Simulation summary

| formula | space group | method | result | experiment |
|---|---|---|---|---|
| K2BaPa2O7 | I4/mmm | r²SCAN shifted to the HSE06 gap with spin–orbit coupling | refractive index at 589 nm (across c) 1.86; refractive index at 589 nm (along c) 1.91 | - |
| YbMgH4 | Cmc2_1 | r²SCAN shifted to the HSE06 gap | refractive index at 589 nm (along a) 3.77; refractive index at 589 nm (along b) 3.42; refractive index at 589 nm (along c) 3.53 | - |
| Mg3FeO4 | Fmmm | r²SCAN+U shifted to the HSE06 gap | refractive index at 589 nm (along a) 1.88; refractive index at 589 nm (along b) 1.86; refractive index at 589 nm (along c) 1.84 | - |
| Ba2TmAg5S6 | C2/m | r²SCAN shifted to the HSE06 gap | refractive index at 589 nm (along b) 2.62; refractive index at 589 nm (at 28° from a) 2.70; refractive index at 589 nm (at 33° from c) 2.73 | - |
| Rb3KNp2Se6 | C2/m | r²SCAN+rVV10 shifted to the HSE06 gap | refractive index at 589 nm (at 13° from c) 2.32; refractive index at 589 nm (along b) 2.81; refractive index at 589 nm (at 29° from a) 2.82 | - |
| CoNb2O6 | C2/m | r²SCAN+U shifted to the HSE06 gap | refractive index at 589 nm (along b) 2.15; refractive index at 589 nm (along c) 2.15; refractive index at 589 nm (perpendicular to the bc plane) 2.35 | - |
| C14H8CuN6O2 | P-1 | r²SCAN+rVV10 shifted to the HSE06 gap | refractive index at 589 nm (at 46° from a) 1.56; refractive index at 589 nm (at 24° from c) 2.18; refractive index at 589 nm (at 39° from b) 2.37 | - |
| Ca4YO(BO3)3 | Cm | r²SCAN shifted to the HSE06 gap | refractive index at 589 nm (at 19° from c) 1.71; refractive index at 589 nm (along b) 1.73; refractive index at 589 nm (at 30° from a) 1.74 | Ca4YO(BO3)3 (Cm): refractive index 1.6844 (single crystal, at 1061 nm, least principal value, Nd-doped) |
| TlAgFeCl5 | C2/c | r²SCAN+U+rVV10 shifted to the HSE06 gap | refractive index at 589 nm (at 8° from c) 1.59; refractive index at 589 nm (at 30° from a) 2.34; refractive index at 589 nm (nearly perpendicular to the ac plane) 2.46 | - |
| C10H14B2Cl4N2O4Pt | P-1 | r²SCAN+rVV10 shifted to the HSE06 gap | refractive index at 589 nm (at 24° from b) 1.68; refractive index at 589 nm (at 45° from a) 1.87; refractive index at 589 nm (at 34° from c) 1.91 | - |
| RbTa(PO4)2 | C2/m | r²SCAN shifted to the HSE06 gap | refractive index at 589 nm (along b) 1.68; refractive index at 589 nm (at 34° from c) 1.68; refractive index at 589 nm (at 37° from a) 1.71 | - |
| ZnMoN2 | P6_3mc | r²SCAN shifted to the HSE06 gap | refractive index at 589 nm (across c) 4.26; refractive index at 589 nm (along c) 3.58 | - |